First-principles data

AlN (aluminium nitride), zirconium on the aluminum site paired with zirconium on the aluminum site, charge +1, spin 1/2, about Cs symmetry, nucleus: N with 2 Al at 1.85 to 1.87 Å and 2 Zr at 2.06 to 2.07 Å, 2.06 Å from the atom with the most spin / PBEsol on HSE06 geometries / isotropic ¹⁴N hyperfine coupling a -1.43 MHz / axial ¹⁴N hyperfine coupling b (A∥ = a + 2b) 2.32 MHz / quadrupole coupling eQVzz/h of ¹⁴N 0.83 MHz / net spin on the atom (in its Voronoi cell) 0.072 electrons
GaN (gallium mononitride), platinum on the gallium site, charge +2, spin 1/2, about Cs symmetry, nucleus: N with 3 Ga at 1.97 to 2.02 Å and 1 Pt at 1.98 Å, 1.98 Å from the atom with the most spin, mean of 2 alike / PBEsol on HSE06 geometries / isotropic ¹⁴N hyperfine coupling a 13.4 MHz / axial ¹⁴N hyperfine coupling b (A∥ = a + 2b) 8.66 MHz / quadrupole coupling eQVzz/h of ¹⁴N 1.83 MHz / net spin on the atom (in its Voronoi cell) 0.170 electrons
h-BN (P63/mmc), B on N's site next to Be on B's site, at the measured lattice, charge 0, spin 1/2, about Cs symmetry, nucleus: N with 3 B at 1.45 Å, 3.3 Å from the atom with the most spin / PBEsol on HSE06 geometries / isotropic ¹⁴N hyperfine coupling a 2.20 MHz / axial ¹⁴N hyperfine coupling b (A∥ = a + 2b) 0.70 MHz / quadrupole coupling eQVzz/h of ¹⁴N 0.20 MHz / net spin on the atom (in its Voronoi cell) 0.014 electrons